At the SCAN level, TiAl (P-6m2) shows a DOS near E$_F$ (about ±0.2 eV) of 0.856 states/eV per atom, a mean Fermi speed of 3.688 10⁵ m/s, a near-E$_F$ spin polarization of -30.15 % and a largest local magnetic moment (spin contribution) of 0.320 μB. According to DFT (r2SCAN), Ba3W2O8 (R-3m) (remark: doubtful: it includes the strain energy of another functional's geometry) has an E$_f$ of -2.62 eV/atom.